Computed values

Cu₃O₂Tl (P2, No. 3) by PBEsol+D3 (remark: doubtful: it includes the strain energy of another functional's geometry) => energy of formation -0.31 eV per atom
CdPb₂Se₅Zn₂ (R3m, No. 160), in the unit cell of CdHg₂Zn₂Se₅ by HISS+SOC => calculated smallest direct gap 1.608 eV
AsBiGa₄In₂P₃Sb (C2, No. 5) by DFT (PBEsol) => calculated band gap 0.00 eV
Ge₄MoTi (F222, No. 22) by hybrid DFT (HSE06) => density of states within about 0.2 eV of the Fermi level 0.260 states/eV per atom
Se₃TeTiZr (P3m1, No. 156) by r²SCAN+rVV10 (remark: without LO-TO splitting) => top optical phonon 281 cm⁻¹
Ge₅SSe₂Te₂ (R3m, No. 160) by PBE0 => calculated band gap 0.82 eV
Sc2FeRuIn2 (Amm2), +1.2% uniaxial strain along [100] by DFT (r2SCAN) (remark: without LO-TO splitting) => top optical phonon 282 cm⁻¹
Rb2CuBr3Cl (Amm2) by r²SCAN+rVV10 (remark: not the ground state; doubtful) => hole mass (harmonic mean over directions) 1.589 m_e
AuCu₂ (Cmcm, No. 63) by DFT (r2SCAN) => density 13.21 g/cm³, mean distance to the nearest neighbour 2.581 Å, lattice constant a 8.235 Å, lattice constant b 4.497 Å, lattice constant c 4.400 Å, mean distance from the Au site to its 14 nearest neighbours 2.814 Å
AgAl₂LiS₄ (I-4, No. 82) by hybrid DFT (HSE06) => calculated smallest direct gap 4.152 eV
ScSb3Se3Te3 (Pm) by rVV10 => bulk modulus 33 GPa
BrI₇O₂Te₂ (P1, No. 1) by rVV10 => volume 37.7 Å³ per atom
SSeSn₄Te₂ (R3m, No. 160), ε_biax = +2.4% in the (11-20) plane by DFT (PBEsol) => volume 28.8 Å³ per atom
HfZrTa2N4 (Pmm2) by DFT (PBEsol) => volume 11.0 Å³ per atom
SnN (P-62m) by DFT (LDA) (remark: without LO-TO splitting) => top optical phonon 414 cm⁻¹
GeMo₂Si₇W₂ (I4mm, No. 107) by DFT (r2SCAN) => energy of formation -0.33 eV per atom